In the lab, Ho (P63/mmc) shows an ordered moment of 9.7 μB (for Ho, neutron diffraction).
Q: What does DFT-r2SCAN give for hcp Ho (remark: 4f moments left out)?
A: The spin moment of holmium is 0.35 Bohr magnetons.